First-principles data

According to DFT-LDA, HgGeBi₂ (I4̄2d, tetragonal) has an average DOS within approximately ±0.2 eV of the Fermi level of 0.168 states/eV per atom.
At the rMS-RPBEl level, Lu₂NiAl₄Si₂ (I4/mmm, tetragonal) shows an average DOS within approximately ±0.2 eV of the Fermi level of 0.329 states/eV per atom.